DFT results

Formula, Symmetry, Method, Result
Sn4Sb2TeSe, Fmm2, r2SCAN+rVV10, interband contribution to ε2 at 0.5 eV 54; interband contribution to ε2 at 0.75 eV 38; interband contribution to ε2 at 1 eV 35; interband contribution to ε2 at 1.25 eV 61; interband contribution to ε2 at 1.5 eV 54; interband contribution to ε2 at 2 eV 30
YAu2ZnGa, I-4m2, r²SCAN, interband contribution to ε2 at 3 eV 12; interband contribution to ε2 at 5 eV 6.5
rhombohedral LaYPTe, #160, r2SCAN+rVV10, interband contribution to ε2 at 3 eV 6.6; interband contribution to ε2 at 5 eV 8.0
rhombohedral Sr3Pt7Ga2, #166, r²SCAN, interband contribution to ε2 at 3 eV 9.2; interband contribution to ε2 at 5 eV 4.7
orthorhombic Ba2PdBi3, #25, r2SCAN+rVV10, interband contribution to ε2 at 0.5 eV 15; interband contribution to ε2 at 0.75 eV 13; interband contribution to ε2 at 1 eV 22; interband contribution to ε2 at 1.25 eV 22; interband contribution to ε2 at 1.5 eV 20; interband contribution to ε2 at 2 eV 16
Y3RuRh2, P4/mmm, r²SCAN, interband contribution to ε2 at 0.5 eV 73; interband contribution to ε2 at 0.75 eV 46; interband contribution to ε2 at 1 eV 28; interband contribution to ε2 at 1.25 eV 17; interband contribution to ε2 at 1.5 eV 15; interband contribution to ε2 at 2 eV 10
trigonal LaGaGe2, #164, r²SCAN, interband contribution to ε2 at 3 eV 21; interband contribution to ε2 at 5 eV 7.4
Ba2RhAu3In4, P-4m2, r²SCAN, interband contribution to ε2 at 0.5 eV 80; interband contribution to ε2 at 0.75 eV 48; interband contribution to ε2 at 1 eV 35; interband contribution to ε2 at 1.25 eV 21; interband contribution to ε2 at 1.5 eV 22; interband contribution to ε2 at 2 eV 14
Ti4Mo2Si5, Ibam, r²SCAN, interband contribution to ε2 at 0.5 eV 48; interband contribution to ε2 at 0.75 eV 44; interband contribution to ε2 at 1 eV 37; interband contribution to ε2 at 1.25 eV 27; interband contribution to ε2 at 1.5 eV 22; interband contribution to ε2 at 2 eV 20
tetragonal ScTi2Cu4, #139, r²SCAN, interband contribution to ε2 at 3 eV 15; interband contribution to ε2 at 5 eV 11
cubic Mo6AlSi, #200, r²SCAN, interband contribution to ε2 at 0.5 eV 60; interband contribution to ε2 at 0.75 eV 53; interband contribution to ε2 at 1 eV 42; interband contribution to ε2 at 1.25 eV 38; interband contribution to ε2 at 1.5 eV 36; interband contribution to ε2 at 2 eV 32
Ta2CuAu, Pmm2, r²SCAN, interband contribution to ε2 at 0.5 eV 32; interband contribution to ε2 at 0.75 eV 30; interband contribution to ε2 at 1 eV 27; interband contribution to ε2 at 1.25 eV 27; interband contribution to ε2 at 1.5 eV 25; interband contribution to ε2 at 2 eV 21
hexagonal TbNi3Ga2, #191, r²SCAN, interband contribution to ε2 at 3 eV 11; interband contribution to ε2 at 5 eV 7.4
orthorhombic Ca3Ag4Si4, #71, r²SCAN, interband contribution to ε2 at 3 eV 7.3; interband contribution to ε2 at 5 eV 7.4
monoclinic Y2Ag2Al3, #12, r²SCAN, interband contribution to ε2 at 0.5 eV 57; interband contribution to ε2 at 0.75 eV 51; interband contribution to ε2 at 1 eV 40; interband contribution to ε2 at 1.25 eV 31; interband contribution to ε2 at 1.5 eV 22; interband contribution to ε2 at 2 eV 16
cubic FeRuIrGe, #216, r²SCAN, interband contribution to ε2 at 0.5 eV 8.2; interband contribution to ε2 at 0.75 eV 12; interband contribution to ε2 at 1 eV 16; interband contribution to ε2 at 1.25 eV 17; interband contribution to ε2 at 1.5 eV 18; interband contribution to ε2 at 2 eV 27
tetragonal CaLaIr4Si4, #123, r²SCAN, interband contribution to ε2 at 3 eV 11; interband contribution to ε2 at 5 eV 9.2
orthorhombic Zr3Zn11, #71, r²SCAN, interband contribution to ε2 at 3 eV 14; interband contribution to ε2 at 5 eV 13
monoclinic Ag7Al3, #12, r²SCAN, interband contribution to ε2 at 0.5 eV 60; interband contribution to ε2 at 0.75 eV 29; interband contribution to ε2 at 1 eV 16; interband contribution to ε2 at 1.25 eV 12; interband contribution to ε2 at 1.5 eV 12; interband contribution to ε2 at 2 eV 13
monoclinic La6CO3N2, #12, r²SCAN, interband contribution to ε2 at 0.5 eV 2.8; interband contribution to ε2 at 0.75 eV 0.88; interband contribution to ε2 at 1 eV 0.69; interband contribution to ε2 at 1.25 eV 1.4; interband contribution to ε2 at 1.5 eV 2.5; interband contribution to ε2 at 2 eV 2.2
Mg2PtZn6, P-3m1, r²SCAN, interband contribution to ε2 at 3 eV 9.9; interband contribution to ε2 at 5 eV 3.8
MgPd14Bi, P4/mmm, r²SCAN, interband contribution to ε2 at 3 eV 10; interband contribution to ε2 at 5 eV 5.4
monoclinic Y2Cu2Ga, #15, r²SCAN, interband contribution to ε2 at 0.5 eV 76; interband contribution to ε2 at 0.75 eV 59; interband contribution to ε2 at 1 eV 52; interband contribution to ε2 at 1.25 eV 36; interband contribution to ε2 at 1.5 eV 25; interband contribution to ε2 at 2 eV 15
tetragonal Hf2AgAu, #99, r²SCAN, interband contribution to ε2 at 3 eV 19; interband contribution to ε2 at 5 eV 6.9
TaWMo2, Immm, r²SCAN, interband contribution to ε2 at 3 eV 22; interband contribution to ε2 at 5 eV 20
tetragonal LaNbGa, #129, r²SCAN, interband contribution to ε2 at 0.5 eV 28; interband contribution to ε2 at 0.75 eV 36; interband contribution to ε2 at 1 eV 36; interband contribution to ε2 at 1.25 eV 29; interband contribution to ε2 at 1.5 eV 25; interband contribution to ε2 at 2 eV 20
orthorhombic YGa, #63, r²SCAN, interband contribution to ε2 at 0.5 eV 26; interband contribution to ε2 at 0.75 eV 26; interband contribution to ε2 at 1 eV 22; interband contribution to ε2 at 1.25 eV 18; interband contribution to ε2 at 1.5 eV 19; interband contribution to ε2 at 2 eV 14
trigonal CaPd3Cu8, #156, r²SCAN, interband contribution to ε2 at 0.5 eV 117; interband contribution to ε2 at 0.75 eV 41; interband contribution to ε2 at 1 eV 27; interband contribution to ε2 at 1.25 eV 20; interband contribution to ε2 at 1.5 eV 22; interband contribution to ε2 at 2 eV 21
hexagonal MoAl5, #182, r²SCAN, interband contribution to ε2 at 3 eV 30; interband contribution to ε2 at 5 eV 15
Y2Rh3Al, R-3m, r²SCAN, interband contribution to ε2 at 3 eV 14; interband contribution to ε2 at 5 eV 6.4
NbCuZn, I4mm, r²SCAN, interband contribution to ε2 at 3 eV 18; interband contribution to ε2 at 5 eV 10
Y2GeSi, P21/m, r²SCAN, interband contribution to ε2 at 0.5 eV 9.3; interband contribution to ε2 at 0.75 eV 21; interband contribution to ε2 at 1 eV 20; interband contribution to ε2 at 1.25 eV 15; interband contribution to ε2 at 1.5 eV 13; interband contribution to ε2 at 2 eV 12